According to r2SCAN, S on Ru's site in Ru in P63/mmc has a ΔV_rel, 216-site supercell of 1.5 Å^3, a shortest defect–Ru distance of 2.35 Å, a Δr(S), displacement of the defect atom from the site centre of 0.49 Å and a Bader charge on the S point-defect atom of -0.56 e.
At the r2SCAN+rVV10 level, the reaction O-H* + Hf(MeCp)2Me2 → O-Hf(MeCp)Me2* + MeCpH (Hf(MeCp)2Me2 = dimethylbis(methylcyclopentadienyl)hafnium) at a full inhibitor layer of (dimethylamino)trimethylsilane (bound by SiMe3(NMe2) + H* → SiC3H9* + C2H7N; 2.5 per nm²) on a-HfO₂ (6.7 OH/nm²) (in-plane cell area 1.19 nm²) (remark: not checked against measurements; from a constrained structure, not a true saddle; one patch of a glass that a learned potential made) shows a transition-state energy referenced to the reactants at infinite separation of 3.08 eV, a reaction barrier from the adsorbed state of 3.82 eV and a change in transition-state energy on inhibition, inhibited minus uninhibited, most favourable site on each surface of 3.13 eV.
At the PBE0-D3(BJ) on r2SCAN+rVV10 geometries level, one NH3 molecule in P-doped amorphous SiO2 (PSG) with eight Si atoms for every P atom (simulation cell Si₃₂P₄O₇₄) (lowest-energy site in one cell, centered 2.25 Å from the nearest atom of the pristine glass, shortest contact N–Si 1.98 Å) (remark: not checked against measurements; the glass is a bond-switching model) shows a solution energy (relative to the free gas, negative if bound) of -0.92 eV.
According to DD-RSH-CAM, F on P's site in zinc-blende AlP in F-43m has a transition level ε(2+/0) measured from the VBM of 1.27 eV and a transition level ε(2+/0) measured down from the CBM of 1.22 eV.
At the one-shot HSE06 on r2SCAN+rVV10 orbitals and geometries level, a free-standing α-PbO₂-type (Pbcn) SnO₂(100) slab with 4 cation layers (indices based on a 4.7 × 5.7 × 5.2 Å unit cell, bare surfaces) (remark: not checked against measurements; a one-shot gap may be too wide; the k-mesh can miss a band edge) shows a mean electron affinity of the two faces of 6.35 eV and a computed band-gap energy (counting any surface states) of 2.78 eV.
According to transition-state theory on rev-vdW-DF2//r2SCAN+rVV10 (no better than guessing on published processes), the initial uptake of tricarbonyl(1,3-cyclohexadiene)ruthenium after the inhibitor bis(dimethylamino)dimethylsilane (100 Pa; a layer with a one-molecule gap in each cell wherever it stays) on bare TiN(100) versus amorphous Si3N4 with 4.3 NH2 and 4.3 NH per nm² (precursor at 10 Pa) (remark: this method missed its lab check on sticking probabilities; first steps on ideal surfaces, not a film's selectivity; one patch of a glass that a learned potential made; the limits are for a further step that takes 1 s or no time; the slab has a lower form; this approach missed its lab check on selectivity; uptake on TiN(100) is rough) has a log₁₀ of uptake rate on TiN(100) over Si₃N₄ (lower limit, 150 °C) of 9.7, a log₁₀ of uptake rate on TiN(100) over Si₃N₄ (lower limit, 250 °C) of 7.6, a log₁₀ of uptake rate on TiN(100) over Si₃N₄ (lower limit, 350 °C) of 6.2, an upper estimate of the log10 relative uptake rate, TiN (100) versus Si₃N₄, at 150 °C of 14.7, an upper estimate of the log10 relative uptake rate, TiN (100) versus Si₃N₄, at 250 °C of 11.5 and an upper estimate of the log10 relative uptake rate, TiN (100) versus Si₃N₄, at 350 °C of 9.3.
According to HSE06 on r2SCAN geometries, a Zn atom (bonded to 4 O; 2.36 Å from the defect) at interstitial H (charge -1; as a hydroxyl; nearest metals In at 2.3 Å, Zn at 2.4 Å, Zn at 2.6 Å, In at 2.7 Å and Zn at 2.7 Å) in amorphous In-Zn oxide (In:Zn = 1:3) (remark: such values missed their lab check; a learned potential made the glass; it may ionize in a larger cell; metals trap two of the electrons, and in HSE06 such forms are almost never as stable as charge +1) has a ⁶⁷Zn quadrupole coupling C_Q (eQV_zz/h) of 18.1 MHz.
At the LDA level, P21/c-phase HfO₂ doped with molybdenum (6.25% of cation sites), charge-balanced by cation vacancies (3.12% of cation sites) (0 GPa, Hf₂₉Mo₂O₆₄ quasirandom supercell, single configuration) (remark: not checked against measurements) shows a computed band-gap energy (counting any defect levels) of 1.75 eV.
At the rev-vdW-DF2//r2SCAN+rVV10 level, acetylacetone (enol) adsorbed on Si(100)-(2×1), with one OH and one H on each dimer, and every OH on the same side of the row (coverage 0.85 per nm², intact) (remark: not checked against measurements; at best metastable, as a reacted form is lower in r2SCAN+rVV10) shows an energy of adsorption, negative when adsorption is favorable of -0.65 eV.
At the PBEsol on rescaled RPBE geometries level, B bound to a monovacancy in Co in Fm-3m (ferromagnetic phase, 12 Co in the first coordination shell of B) (remark: not checked against measurements) shows a binding energy E_b between the vacancy and the B interstitial (zero-point vibrations omitted, positive if binding is favourable) of 1.54 eV and an E_b(B–vacancy) for interstitial B (positive = attractive, incl. RPBE ZPE) of 1.64 eV.
According to r2SCAN+rVV10//rev-vdW-DF2, Rh(Me-amd)(CO)2 adsorbed on Al/Rh-terminated RhAl(110) (Me-amd: N,N'-dimethylacetamidinate) (remark: the same calculation in rev-vdW-DF2 missed its lab check on binding energies) has a ΔG of adsorption at 200 °C and a pressure of 10 Pa, harmonic adsorbate model of -1.82 eV, a ΔG of adsorption at 300 °C and a pressure of 10 Pa, harmonic adsorbate model of -1.50 eV and a ΔG of adsorption at 400 °C and a pressure of 10 Pa, harmonic adsorbate model of -1.17 eV.
According to LAK, interstitial O in a stack of amorphous HfO₂ between W(110) electrodes with 6.2 more O per nm² (N = 8.8×10¹³ cm⁻², 1.4 Å from the electrode's outermost plane at interface 2) (remark: one site in one model; not checked against measurements) has an E_form (E_F = electrode Fermi level, μ referenced to molecular O₂) of -4.27 eV.
According to r2SCAN+rVV10, a Nb atom (bonded to 5 Cl, and to 3 Rh of the surface) of intact adsorbed NbCl5 on bare Rh(111) (coverage 1.01 per nm²) (remark: at best metastable, as a reacted form is lower) has a shortest Nb–Cl bond length of 2.36 Å, a largest bonded Nb–Cl distance of 2.65 Å, a shortest Nb–Rh bond length to the surface of 2.41 Å, a maximum bond length r_max(Nb–Rh_surf) of 2.87 Å and a z coordinate relative to the highest non-hydrogen atom of the slab without adsorbate of 2.2 Å.
At the RPBE level, N segregant at the coincidence interface between Rh(111) and β-Si₃N₄(0001) (solute coverage 1 atom per 1.56 nm², 25:3 coincidence cell, 30° rotation, Si₃N₄ strained 2% and 2%) (remark: the same calculation in r2SCAN missed its lab check; an idealized interface, with no sites tried inside the Si3N4; includes a transfer of charge that parted faces wouldn't have) shows a Rice-Wang change in work of separation per solute atom, solute on the Si₃N₄ fracture surface (negative if embrittling) of 0.71 eV.
At the PBEsol level, the band of the bend of OH bonded to three Mg and Mo (the lower in wavenumber of 2 such; one mode per cell) at the reacting site after the step O-H* + MoO2Cl2 → O-MoO2Cl* + HCl on hydroxylated MgO(111), with 13.1 bridging OH per nm² (0.9 nm² per periodic cell) (remark: not checked against measurements; the product may have lower forms; rough, from few k-points) shows an infrared band strength per cell, summed over the two in-plane axes of 250 km/mol.
According to HSE06 on r2SCAN+rVV10 geometries, germanium-doped monoclinic ZrO₂, S.G. P21/c, 3.12% cation-site doping, 3.12% of O sites vacant and uncompensated (0 GPa, Zr₃₁GeO₆₂ quasirandom supercell, single configuration) (remark: not checked against measurements) has an energy of the highest filled state with respect to the polar Pca2_1 phase's, with the anions as the alignment reference of 0.59 eV and a conduction-band-minimum shift from the polar Pca21 phase's value, anion-aligned of 0.06 eV.
At the r2SCAN on r2SCAN+rVV10 geometries level, a Cl atom (in Cl3Sn; bonded to Sn, and to Al of the surface; one of 3 alike) of reacted SnCl4 (split into Cl3Sn (on Al and O) and Cl (on Al)) on bare, unpassivated (0001) surface of the α polymorph of Al₂O₃ (areal coverage of 0.73 per square nanometer) (remark: other products may be lower) shows a ground-state Bader charge of Cl of -0.62 e.
At the r2SCAN level, an isolated [110] nanowire with a diameter of 1.33 nm, made of Ta in Im-3m (36 atoms per period) (remark: this method missed its lab check on elements' work functions; magnetic here, unlike the bulk, perhaps spuriously) shows a Φ of 3.83 eV.
At the ωB97M-V//r2SCAN+rVV10 level, the reaction [C2H3O2]* + Ru(acac)2(CO)2 → [C2H3O2]Ru(acac)2(CO)* + CO (Ru(acac)2(CO)2 = bis(acetylacetonato)dicarbonylruthenium) at a full inhibitor layer of acetic acid (bound by AcOH + OH* → C2H3O2* + H2O; 3.4 per nm²), less one molecule per cell, on a-SiO₂ (4.1 OH/nm²) (in-plane cell area 1.45 nm²) (remark: not checked against measurements; one patch of a glass that a learned potential made; the separated products may be too high; the slab has a lower form) shows a reaction energy between isolated reactants and isolated products of 0.00 eV.
According to r2SCAN+rVV10, the tetragonal (P42/nmc) phase of Hf₀.₅Zr₀.₅O₂ doped with Gd on 12.5% of cation sites, with 3.12% of the O sites vacant for charge compensation (film constrained in plane to the (111) net of the polar phase, biaxially strained by 0%, own lowest-energy orientation, alloy modeled by one Hf₁₄Zr₁₄Gd₄O₆₂ SQS) (remark: the tetragonal cell is distorted, and is tetragonal only on average; nearer to cubic than to tetragonal) has an ECN of Gd of 7.5, an average length of bonds to Gd of 2.355 Å, an ECN of Hf of 6.6, an average length of bonds to Hf of 2.134 Å, an ECN of Zr of 6.9 and an average length of bonds to Zr of 2.168 Å.
At the r2SCAN level, Ga on W's site in W in Im-3m (remark: the same calculation in PBEsol missed its lab check) shows a V_rel of -1.2 Å^3, a biaxial strain coefficient of the formation energy, (110) plane, tensile strain positive of 30 meV/% and a strain derivative of the defect formation energy under uniaxial tension along [100] of 12 meV/%.
At the HSE06 on r2SCAN geometries level, bulk SiGe (F-43m) in which P substitutes for 6.25% of the Si (N_P = 1.5×10²¹ cm⁻³) (periodically doped ordered alloy, neutral impurities, r2SCAN cell parameters from before doping, excluding SOC) (remark: this method missed its lab check; the sampled k-points may miss some valleys) shows an optical mass m_opt with the donors replaced by host atoms and jellium at the same free-electron count of 0.374 m_0 and an unscreened plasma energy ħω_p of the undoped host at the same electron density in jellium of 2.32 eV.
According to r2SCAN+rVV10, monoclinic (P21/c) HfO2 with N on 1.56% of the anion sites and F on 1.56% of the anion sites (supercell of Hf₃₂O₆₂NF, σ_ij = 0 for all components) (remark: not checked against measurements) has a shortest edge length of the pseudo-cubic unit cell of 5.100 Å, an intermediate-length cell edge in the pseudocubic setting of 5.181 Å and a longest edge of the pseudocubic cell of 5.271 Å.
According to r2SCAN, oxygen interstitial (O_i) in amorphous Ga₂O₃ (site that at defect charge 0 hosts a peroxo group, with two O–Ga bonds of 1.93 and 2.05 Å from one O and two of 1.85 and 2.02 Å from the other) (remark: a learned potential made the glass; not checked against measurements, and a related check on crystals missed; a single hole may be bound too weakly; one site in one model) has a defect correlation energy U_eff of -0.47 eV.